hybrid DFT (HSE06) gives Ga on As's site next to Ga on As's site in zinc-blende GaAs (space group F-43m) (charge 0, spin 1, about Cs symmetry, nucleus: As with 4 Ga at 2.45 to 2.47 Å, 3.98 Å from the atom with the most spin) (remark: the ground state is unsure; the isotropic part lacks core polarization; in a test radical the isotropic part was over 25% off the all-electron value) a principal ⁷⁵As hyperfine value (smallest in size) of 2.81 MHz, a principal ⁷⁵As hyperfine value (middle in size) of 3.80 MHz and a principal ⁷⁵As hyperfine value (largest in size) of 31.4 MHz.